Calculated properties

| formula | system | method | remark | equilibrium charge state for any Fermi level position in the Si gap [e] |
|---|---|---|---|---|
| interstitial Si near the interface of SiO2 on Si(001) (model 3) | in a-SiO₂, 4.2 Å from interface 1, nearest neighbours 4 O (q = +2) and 3 O + 1 Si (q = 0) | TASK | one site in one model; shallow levels aren't counted; the defect moves or rebonds away from this site | 0.00 |